* adsorbate-free Ir(111), surface Ir atom (bonded to 9 Ir, and to N of the adsorbate; 0.2 Å above the adsorbate-free surface's top heavy atom; one of 2 alike) beside intact adsorbed Hf(NEtMe)4, θ = 0.63 nm⁻²: r²SCAN+rVV10 shortest bond length Ir-Ir 2.73 Å, longest bond length Ir-Ir 2.81 Å, bond length Ir-N (to the adsorbate) 2.15 Å